[r²SCAN] Cl-for-O substitution in amorphous In-Ga oxide with 1 In to every 1 Ga, on O site, pre-defect bond distances 2.02 Å to Ga and 2.09/2.17/2.33 Å to In, E_C − E_F = 0, w.r.t. ½Cl2 and ½O2 (remark: a learned potential made the glass; not checked against measurements; one site in one model; the ion has left its site, so it's more like an interstitial near a neutral vacancy): formation energy (charge -1) = 2.89 eV
[r2SCAN+rVV10//rev-vdW-DF2] CuOCp adsorbed on Cu(111) (remark: the same calculation in rev-vdW-DF2 missed its lab check): formation energy (against Cu(s), CH4(g), H2O(g) and H2(g)) = 6.82 eV
[RPBE//rev-vdW-DF2] Ti(C2H4)F3 adsorbed on Al-terminated γ-TiAl(110) (remark: the same calculation in rev-vdW-DF2 missed its lab check): formation energy (against Ti(s), CH4(g), HF(g) and H2(g)) = -3.09 eV
[rev-vdW-DF2] SiBr3 adsorbed on Mo(321) (remark: this method missed its lab check; some starts fell apart, so it may be short-lived): formation energy (against HBr(g), SiH4(g) and H2(g)) = -4.25 eV
[r2SCAN+rVV10//rev-vdW-DF2] CC(O)CHC(CF3)O adsorbed on Ru(0001) (remark: the same calculation in rev-vdW-DF2 missed its lab check): formation energy (against CH4(g), H2O(g), HF(g) and H2(g)) = 7.52 eV
[r²SCAN] interstitial O2 molecule in amorphous In-Ga-Zn oxide (In:Ga:Zn = 2:1:1), cavity-adjacent site, triplet η¹-O2 on Zn when q = 0, r(Zn–O) = 2.43 Å, terminal O not metal-coordinated, E_C − E_F = 0, relative to O2(g) (remark: a learned potential made the glass; not checked against measurements, and a related check on crystals missed; without dispersion; one site in one model): formation energy (charge 0) = 0.11 eV, formation energy (charge -2) = -0.58 eV
[optB88-vdW//rev-vdW-DF2] CH3NH adsorbed on the Al/Ni-terminated NiAl(110) surface (remark: the same calculation in rev-vdW-DF2 missed its lab check): formation energy (against CH4(g), NH3(g) and H2(g)) = 0.42 eV
[optB88-vdW//rev-vdW-DF2] atomic C adsorbed on Mo/Si-terminated tetragonal MoSi2(110) (remark: the same calculation in rev-vdW-DF2 missed its lab check): formation energy (against CH4(g) and H2(g)) = 1.38 eV
[r2SCAN+rVV10//rev-vdW-DF2] Ru(CH3C(CH2)C(CH2)CH2) on the Al-terminated RuAl(100) surface (remark: the same calculation in rev-vdW-DF2 missed its lab check): formation energy (against Ru(s), CH4(g) and H2(g)) = 6.20 eV
[rev-vdW-DF2] Al(CH3) adsorbed on Rh(211) (remark: this method missed its lab check): formation energy (against Al(s), CH4(g) and H2(g)) = -2.00 eV
[HISS] O vacancy near the SiO2/4H-SiC(11-20) interface, 1.7 Å into the amorphous SiO2 from interface 2, at a site bonded to 2 Si, Fermi level at the VBM of 4H-SiC, against O2 molecules (remark: one site in one model; the defect moves or rebonds away from this site; not checked against measurements): formation energy (charge +2) = 3.14 eV, formation energy (charge +1) = 4.52 eV
[RPBE//rev-vdW-DF2] CH3C_ads on iridium (211) (remark: the same calculation in rev-vdW-DF2 missed its lab check): formation energy (against CH4(g) and H2(g)) = 1.37 eV
[rev-vdW-DF2] SiCl2F adsorbed on the (010) surface of NiSi with mixed Ni/Si termination (lattice parameters b < a < c) (remark: this method missed its lab check): formation energy (against HF(g), SiH4(g), HCl(g) and H2(g)) = -3.82 eV
[rev-vdW-DF2] Al(N(CH3)2)(C2H5) adsorbed at the Al/Sc-terminated (111) face of Al3Sc (remark: this method missed its lab check): formation energy (against Al(s), CH4(g), NH3(g) and H2(g)) = 1.51 eV
[r2SCAN+rVV10//rev-vdW-DF2] SiH3SiH2SiH2 adsorbate on Mo5Si3(110), Si-terminated (remark: the same calculation in rev-vdW-DF2 missed its lab check; a bond is so stretched that an adsorbate may be little more than its pieces; some starts fell apart, so it may be short-lived): formation energy (against SiH4(g) and H2(g)) = -1.90 eV
[RPBE//rev-vdW-DF2] Ta(CH3C(CH2)CH3)(CH3)3Cl adsorbed on the Al-terminated Al3Ta(110) surface (remark: the same calculation in rev-vdW-DF2 missed its lab check): formation energy (against Ta(s), CH4(g), HCl(g) and H2(g)) = 6.80 eV
[HSE] one added water molecule (whole or as two hydroxyls) in amorphous Ga2O3, at a site beside a void where it rests at charge 0 as two hydroxyls, with O bonded to Ga at 1.89 Å, Ga at 1.92 Å, and O bonded to Ga at 1.93 Å, Ga at 2.14 Å, Fermi level at the conduction band minimum, against water vapour (remark: a learned potential made the glass; not checked against measurements, and a related check on crystals missed; without dispersion; one site in one model): formation energy (charge 0) = -1.45 eV
[optB88-vdW//rev-vdW-DF2] cyclo[CH(SiCl)CHCHCHCH] adsorbed on Co/Si-terminated CoSi2(110) (remark: the same calculation in rev-vdW-DF2 missed its lab check): formation energy (against HCl(g), SiH4(g), CH4(g) and H2(g)) = 3.57 eV
[rev-vdW-DF2] CHNH2 adsorbate on NbSi2(10-12), Si-terminated (remark: this method missed its lab check; the surface itself rearranges): formation energy (against CH4(g), NH3(g) and H2(g)) = 0.79 eV
[HSE] interstitial H in amorphous InGaZnO4 of low density (5.53 g/cm³), mean over 3 sites with 1 Ga around the site, Fermi level at the conduction band minimum, against ½H2 (remark: a learned potential made the glass; not checked against measurements): formation energy (charge -1, counting only the hydride at -1) = 1.04 eV
[RPBE//rev-vdW-DF2] SiCl2F/IrSi(011), Si-terminated, axes b < a < c (remark: the same calculation in rev-vdW-DF2 missed its lab check; some starts fell apart, so it may be short-lived): formation energy (against HF(g), SiH4(g), HCl(g) and H2(g)) = -3.19 eV
[r²SCAN] an O vacancy near the interface of amorphous SiO2 on amorphous InGaZnO4, 4.2 Å into the amorphous InGaZnO4 from interface 1, at a site bonded to 1 Ga + 2 In, Fermi level at the VBM of amorphous InGaZnO4, against O2 molecules (remark: one site in one model; not checked against measurements): formation energy (charge +1) = 2.27 eV
[optB88-vdW//rev-vdW-DF2] Ti(cyclo[CCHCHCHCH])(CH3)2Cp adsorbed on N/Ti-terminated TiN(100) (remark: the same calculation in rev-vdW-DF2 missed its lab check): formation energy (against Ti(s), CH4(g) and H2(g)) = 10.29 eV
[HISS] O interstitial in 5:1:6 (In:Ga:Zn) amorphous In-Ga-Zn oxide, at a site where it rests at charge 0 as a peroxide ion, with O bonded to Zn at 2.15 Å, In at 2.26 Å, Zn at 2.45 Å, and O bonded to Zn at 2.01 Å, In at 2.23 Å, Ga at 2.32 Å, Fermi level at the conduction band minimum, against ½O2 (remark: a learned potential made the glass; not checked against measurements, and a related check on crystals missed; one site in one model): formation energy (charge 0) = 0.64 eV, formation energy (charge -2) = -0.88 eV
[r2SCAN+rVV10//rev-vdW-DF2] MoBr2 on β-Mo2N(001) with both Mo and N atoms in the terminating layer (remark: the same calculation in rev-vdW-DF2 missed its lab check): formation energy (against Mo(s), HBr(g) and H2(g)) = -3.13 eV
[RPBE//rev-vdW-DF2] CCO_ads on platinum (111) (remark: the same calculation in rev-vdW-DF2 missed its lab check): formation energy (against CH4(g), H2O(g) and H2(g)) = 3.68 eV
[HISS] Ga on Al's site near the interface of amorphous Al2O3 on amorphous InGaZnO4, 1.8 Å into the amorphous Al2O3 from interface 1, at a site bonded to 4 O, Fermi level at the VBM of amorphous InGaZnO4, against α-Ga and fcc Al (remark: one site in one model; a hybrid's energy for a metal is a doubtful reference; not checked against measurements): formation energy (charge 0) = 2.96 eV
[r²SCAN] an O vacancy near the interface of amorphous HfO2 on amorphous InGaZnO4, 2.7 Å into the amorphous InGaZnO4 from interface 1, at a site bonded to 1 Ga + 1 In + 1 Zn, Fermi level at the VBM of amorphous InGaZnO4, against O2 molecules (remark: one site in one model; a lower structure may be missing; not checked against measurements): formation energy (charge +2) = -0.41 eV
[r²SCAN] F on O's site in amorphous In-Ga-Zn oxide (In:Ga:Zn = 1:3:2), at an O site originally bonded to Ga at 1.85 Å, Ga at 1.87 Å, Ga at 1.89 Å, Fermi level at the conduction band minimum, against ½F2 and ½O2 (remark: a learned potential made the glass; not checked against measurements; one site in one model): formation energy (charge +1) = 0.83 eV
[r2SCAN+rVV10//rev-vdW-DF2] ZrBr2 adsorbed on Si-terminated ZrSi2(021) (axes c < a < b) (remark: the same calculation in rev-vdW-DF2 missed its lab check): formation energy (against Zr(s), HBr(g) and H2(g)) = -4.95 eV
[HSE06 (relaxed in HSE06)] Cl-for-O substitution in amorphous Ga-Zn oxide with 1 Ga to every 2 Zn, replacing O that was bonded to Zn at 1.90, 1.92, 1.95 and 2.04 Å, Fermi energy at the conduction band edge, with respect to ½Cl2 and ½O2 (remark: a learned potential made the glass; not checked against measurements; one site in one model): formation energy (charge -1) = 2.61 eV
[DD-PBE0] F on O's site in amorphous In-Ga oxide (In:Ga = 1:2), mean over sites, Fermi level at the conduction band minimum, against ½F2 and ½O2 (remark: a learned potential made the glass; not checked against measurements; some sites trap no further electrons; some of its traps are shallow in r2SCAN, and may ionise in a larger cell): formation energy (charge -1) = 0.14 eV